Calculated properties

- bare Si(100) p(2x2) slab with tilted dimers, one impact of a neutral 35 eV Ar atom, incident along the normal, aimed at a point 0.1 Å from the highest Si atom, on a line that passes 0.10 Å from Si at the top and 1.82 Å from Si 1.4 Å below the top, slab at 0 K: r²SCAN (remark: not checked against measurements; one trajectory, not a mean) permanent energy change of the relaxed substrate and any sputtered or scattered species at rest, referenced to the unbombarded substrate and free projectile 4.86 eV
- fluorinated monoclinic HfO2(-111) with 18.3 × 10¹⁴ F atoms/cm², one impact of a neutral 15 eV Ar atom, incident along the normal, aimed at a point 0.1 Å from the middle of the widest gap between the top atoms, on a line that passes 1.73 Å from F 1.0 Å above the top and 1.85 Å from F 0.3 Å above the top, slab at 0 K: r²SCAN (remark: not checked against measurements; one trajectory, not a mean; too near zero to tell its sign) permanent energy change of the relaxed substrate and any sputtered or scattered species at rest, referenced to the unbombarded substrate and free projectile -0.01 eV
- pristine W(100), one impact of a neutral 15 eV He atom, incident along the normal, on a line that passes 1.45 Å from W at the top and 1.35 Å from W 1.5 Å below the top, slab at 0 K: r²SCAN+rVV10 on r²SCAN geometries (remark: not checked against measurements; one trajectory, not a mean) lasting energy change (of the relaxed slab holding the He and whatever left it, at rest, over the untouched slab and the free projectile) 6.12 eV
- single-layer MoS2, one impact of a neutral 50 eV Ar atom, incident along the normal, aimed at a point 0.1 Å from the highest atom, which is S, on a line that passes 0.10 Å from S at the top and 1.73 Å from Mo 1.6 Å below the top, slab at 0 K: PBEsol on r²SCAN geometries (remark: not checked against measurements; one trajectory, not a mean) permanent energy change of the relaxed substrate and any sputtered or scattered species at rest, referenced to the unbombarded substrate and free projectile 6.39 eV
- rearranged form of amorphous SiO2 with F, one impact of a neutral 50 eV Ar atom, incident along the normal, aimed at a point 0.1 Å from the middle of the widest gap between the top atoms, on a line that passes 1.84 Å from F 0.5 Å below the top and 1.56 Å from O 1.2 Å below the top, slab at 0 K: r²SCAN (remark: not checked against measurements; a longer run might end differently; one trajectory, not a mean; a learned potential made the glass) lasting energy change (of the relaxed slab holding the Ar and whatever left it, at rest, over the untouched slab and the free projectile) 3.89 eV
- pristine Si0.5Ge0.5(100) in the p(2×2) asymmetric-dimer configuration, one impact of a neutral 25 eV Ar atom, incident along the normal, aimed at a point 0.1 Å from the middle of the widest gap between the top atoms, on a line that passes 0.51 Å from Ge 2.9 Å below the top and 1.52 Å from Ge 4.3 Å below the top, slab at 0 K: r²SCAN+rVV10 on r²SCAN geometries (remark: not checked against measurements; one trajectory, not a mean; too near zero to tell its sign) permanent energy change of the relaxed substrate and any sputtered or scattered species at rest, referenced to the unbombarded substrate and free projectile 0.00 eV
- pristine Cu(111), one impact of a neutral 5 eV Cl atom, incident along the normal, aimed at a point 0.1 Å from the highest Cu atom, on a line that passes 0.10 Å from Cu at the top and 1.36 Å from Cu 2.1 Å below the top, slab at 0 K: r²SCAN+rVV10 on r²SCAN geometries (remark: not checked against measurements; one trajectory, not a mean) lasting energy change (of the relaxed slab holding the Cl and whatever left it, at rest, over the untouched slab and the free projectile) -3.67 eV
- rearranged form of amorphous Si3N4 with NH2 and NH, one impact of a neutral 25 eV Ar atom, incident along the normal, aimed at a point 0.1 Å from the highest Si atom, on a line that passes 0.60 Å from H 0.7 Å above the top and 0.66 Å from N at the top, slab at 0 K: r²SCAN+rVV10 on r²SCAN geometries (remark: not checked against measurements; a longer run might end differently; one trajectory, not a mean; a learned potential made the glass) permanent energy change of the relaxed substrate and any sputtered or scattered species at rest, referenced to the unbombarded substrate and free projectile 3.41 eV